With HLE17, we obtain for AuBr3 (P21/c) (on the lattice of AuCl3) a reciprocal of the direction-averaged inverse hole effective mass of 1.368 mₑ. Calculations on C6H4FNO2 (P1) (P = 2 GPa) with HSE06+D3(BJ) (remark: doubtful) yield a reciprocal of the direction-averaged inverse hole effective mass of 1.987 mₑ. Calculations on Cd3BePb2Se6 (P3m1) with DFT-r2SCAN yield a reciprocal of the direction-averaged inverse hole effective mass of 0.424 mₑ. Calculations on Ga2STe2 (Imm2) (-0.75% (100) biaxial strain) with HLE17 (remark: doubtful) yield a reciprocal of the direction-averaged inverse hole effective mass of 0.412 mₑ. With TASK, we obtain for Al4BPAs4 (Imm2) a reciprocal of the direction-averaged inverse hole effective mass of 0.312 mₑ. Calculations on ScOCl (Pmmn) with GLLB-SC yield a reciprocal of the direction-averaged inverse hole effective mass of 1.068 mₑ. With OFR2, we obtain for Cd3Be2SSe4 (I-4m2) (+1.5% (001) biaxial strain) a reciprocal of the direction-averaged inverse hole effective mass of 0.328 mₑ. Calculations on Sr3V2O8 (strontium orthovanadate) (R-3m) (uniaxial strain ∥ [1-100]: -1.5%) with DFT-r2SCAN (remark: doubtful) yield a reciprocal of the direction-averaged inverse hole effective mass of 2.091 mₑ.